Re impurity at the bcc-Mo Σ13(431)[-111] STGB, one solute atom per 1.01 nm² by RPBE (remark: the same calculation in r2SCAN missed its lab check) → energy change on moving the solute from a substitutional site in bulk Mo to the most stable segregation site -0.34 eV